Simulation summary

Formula; Symmetry; Case; Theory; Remark; Formation energy [eV/atom]
Rb2LuScS4; P2/m; -; MACE-MPA-0 (machine-learned potential); -; -1.8
AuGa; Pnma; -; DFT-HSE06; doubtful: it relaxed to a cell whose proportions differ from the given one's by over 8%; -0.2
ordered Mg0.25Zn0.75S0.75Te0.25; P3m1; -; BEEF-vdW; -; -0.9
ordered Hf0.5Zr0.5B2; Pmmm; (1,1) superlattice; DFT-PBEsol; -; -1.1
NaLiCu2Br4; I222; -; DFT-HSE06; -; -1.1
ScGa4AlP6; P3m1; -; AM05; doubtful: it includes the strain energy of another functional's geometry; -0.5
NaScCu2Cl6; R-3; -; DFT-HSE06; -; -1.6
In4Al2AsSb5; P3m1; -; r2SCAN+D3(BJ); -; -0.2